First-principles data

Pna21 ZnSiN2(120) on P63/mmc LiNbO2(0001); r2SCAN+rVV10; work of separation per unit area: 1.41 J/m2; shortest interatomic distance across the interface: 2.05 Å; interface dipole potential step ΔV: 2.03 eV
tetragonal TaO2(100)/rhombohedral RbSmS2(10-14); r2SCAN+rVV10 (remark: this method failed a lab check: work of separation); work of separation per unit area: 0.81 J/m2
hexagonal CuAlO2(11-20)/orthorhombic ScAlN2(100) [wurtzite (11-20)]; r2SCAN+rVV10; work of separation per unit area: 2.44 J/m2; shortest interatomic distance across the interface: 1.85 Å; interface dipole potential step ΔV: 1.72 eV
Fm-3m ZrO2(110) on Ia-3 Mg3P2(110); r2SCAN+rVV10; work of separation per unit area: 1.52 J/m2; shortest interatomic distance across the interface: 1.91 Å; interface dipole potential step ΔV: -1.95 eV
SrO(001) (rock salt type)–Ni(111) interface; r2SCAN+rVV10 (remark: this method failed a lab check: a work of adhesion's change between two substrates); interface separation energy: 0.97 J/m2; work of adhesion (capped at twice the metal surface energy): 0.97 J/m2; contact angle θ: 128 °
B-terminated ScB2(0001) (aluminium diboride type)–Au(111) interface; r2SCAN+rVV10; interface separation energy: 2.60 J/m2; contact angle θ: 0 °; interface distance d_int: 2.11 Å
NaCl-type HoAs(100)/tetragonal Mn3Ga(001); r2SCAN+rVV10; work of separation per unit area: 1.84 J/m2; shortest interatomic distance across the interface: 2.45 Å; work function difference (HoAs minus Mn3Ga): -0.23 eV
GeO2(101) (rutile structure)–Pt(111) interface; r2SCAN+rVV10 (remark: this method failed a lab check: a work of adhesion's change between two substrates); interface separation energy: 1.42 J/m2; work of adhesion (capped at twice the metal surface energy): 1.42 J/m2; contact angle θ: 109 °
VN(001) (rock salt type)–Zn(0001) interface; r2SCAN+rVV10; interface separation energy: 1.04 J/m2; work of adhesion (capped at twice the metal surface energy): 1.04 J/m2; interface distance d_int: 2.58 Å
rhombohedral SmSI(0001)/TiO2(101) [P4_2/mnm]; r2SCAN+rVV10; work of separation per unit area: 0.21 J/m2; shortest interatomic distance across the interface: 3.25 Å; interface dipole potential step ΔV: -0.11 eV
cubic HfB12(111)/D019 Ti3Al(0001); r2SCAN+rVV10; work of separation per unit area: 7.14 J/m2; shortest interatomic distance across the interface: 2.29 Å; work function difference (HfB12 minus Ti3Al): 0.79 eV
P-4m2 InGaAs2(001) [zincblende (100)] on I-42m Cu2ZnSiTe4(001); r2SCAN+rVV10; work of separation per unit area: 1.25 J/m2; shortest interatomic distance across the interface: 2.35 Å; interface dipole potential step ΔV: 0.53 eV